Simulation summary

1. ordered Ge1.5Si1.5C (Pm, #6), +1.5% biaxial strain parallel to (001), zero out-of-plane strain: GFN1-xTB (tight binding) near-Fermi-level density of states (DOS, window half-width ≈ 0.2 eV) 0.146 states/eV per atom, E_strain 5.482 meV per atom, average in-plane stress (tensile positive) 3.237 GPa
2. WIrCu4 (F-43m): PBEsol near-Fermi-level density of states (DOS, window half-width ≈ 0.2 eV) 0.600 states/eV per atom, G_VRH 106.7 GPa, polycrystalline Young's modulus (Hill) 280.8 GPa, second-order elastic constant C11 410.7 GPa, second-order elastic constant C12 174.3 GPa, second-order elastic constant C44 99.71 GPa
3. SnAu2SbBi2 (Cm, #8), pressure: 3 GPa: optPBE-vdW (remark: doubtful: the k-mesh, or the interpolation on it, may be too coarse) near-Fermi-level density of states (DOS, window half-width ≈ 0.2 eV) 0.346 states/eV per atom
4. Ta2MoGe2Si4 (C2), at 12 GPa: mBEEF near-Fermi-level density of states (DOS, window half-width ≈ 0.2 eV) 0.307 states/eV per atom
5. D03-ordered triiron aluminide, -3.6% strain along [111], no Poisson relaxation: PBEsol near-Fermi-level density of states (DOS, window half-width ≈ 0.2 eV) 0.943 states/eV per atom, average electron speed at the Fermi level 2.165 10⁵ m/s, spin polarization near the Fermi level -17.10 %, largest local magnetic moment (spin contribution) 2.220 μ_B, magnetocrystalline anisotropy K per atom (K > 0 for an easy axis) -0.029 meV per atom, Ku -0.424 MJ/m³; vs measured: unstrained Fe3Al (D03, Fm-3m): ordered moment = 1.46 μB (for Fe, 298 K, A site, neutron diffraction), magnetic anisotropy constant = -0.008 MJ/m³ (300 K, ordered)
6. Pt3Al5 (Cmmm), on the lattice of Pt3Cu5: OFR2 near-Fermi-level density of states (DOS, window half-width ≈ 0.2 eV) 0.223 states/eV per atom
7. Ni3Sn4 (C2/m), -3.6% uniaxial strain along [100], other dimensions held: r2SCAN (remark: doubtful: the average over energy may be far from the value at the Fermi level itself, and can even change the other way) near-Fermi-level density of states (DOS, window half-width ≈ 0.2 eV) 0.375 states/eV per atom
8. Sc-Zr-Fe compound Sc4ZrFe5 (P4/mmm, #123), pressure: 4 GPa: HSEsol (remark: doubtful) near-Fermi-level density of states (DOS, window half-width ≈ 0.2 eV) 0.635 states/eV per atom, spin polarization near the Fermi level -28.42 %, largest local magnetic moment (spin contribution) 2.912 μ_B
9. Nb-Cu compound Nb7Cu (I4/mmm, #139), shear strain of +5.4% between the [001] and [100] directions: PBEsol near-Fermi-level density of states (DOS, window half-width ≈ 0.2 eV) 1.030 states/eV per atom, E_strain 7.594 meV per atom, σ_shear 2.452 GPa
10. Ta-Ir compound Ta2Ir (I4/mmm, #139): MN12-L near-Fermi-level density of states (DOS, window half-width ≈ 0.2 eV) 0.940 states/eV per atom, average electron speed at the Fermi level 3.737 10⁵ m/s
11. ZrTiVN3 (zirconium titanium vanadium nitride) (P3m1, #156), -4.5% biaxial strain parallel to (11-20): SCAN+rVV10 near-Fermi-level density of states (DOS, window half-width ≈ 0.2 eV) 0.544 states/eV per atom
12. Hf-In-Bi compound Hf6InBi (Pm-3, #200): HSE12s near-Fermi-level density of states (DOS, window half-width ≈ 0.2 eV) 0.903 states/eV per atom
13. Mn4Co2GaSi (P-4m2), +2.4% biaxial strain in the (001) plane: PBEsol (remark: doubtful) near-Fermi-level density of states (DOS, window half-width ≈ 0.2 eV) 0.602 states/eV per atom, spin polarization near the Fermi level 85.42 %, largest local magnetic moment (spin contribution) 2.639 μ_B, E_strain 10.72 meV per atom, average in-plane stress (tensile positive) 6.630 GPa
14. C2Si3 (Imma, #74), pressure: 4.5 GPa: PBEsol (remark: doubtful) near-Fermi-level density of states (DOS, window half-width ≈ 0.2 eV) 0.270 states/eV per atom
15. Y2CoNi3Si4 (P-4m2), +1.5% biaxial strain in the (100) plane: MS-PBEl near-Fermi-level density of states (DOS, window half-width ≈ 0.2 eV) 0.421 states/eV per atom, spin polarization near the Fermi level 14.16 %, largest local magnetic moment (spin contribution) 0.769 μ_B
16. Ta-Pd compound Ta3Pd2 (I4/mmm, #139), +3% biaxial strain parallel to (100): WC near-Fermi-level density of states (DOS, window half-width ≈ 0.2 eV) 0.720 states/eV per atom